Calculated properties

## Co$_2$Si$_3$Ge (Pn-3m)
PBEsol+DMFT results
max. long-lived d moment (PM state): 0.010 μB
largest equal-time local magnetic moment of any d shell: 1.276 μB
quasiparticle mass enhancement factor m*/m$_b$: 1.110

## AgNi$_3$Cu$_2$ (P-3m1), on the lattice of CoNi3Cu2
PET-OMat-S (machine-learned potential) results
bulk modulus B: 255 GPa

## CsKH$_2$Cl$_4$ (I422), on the lattice of CsKH2Br4
hybrid DFT (HSE06) results
remark: doubtful
hole eff. mass (directional harmonic avg.): 2.418 m0

## PuIn$_2$ (Cmmm)
DFT (r2SCAN) results
remark: not the ground state; doubtful: it relaxed to a cell whose proportions differ from the given one's by over 8%
formation energy from the elements: -0.42 eV atom⁻¹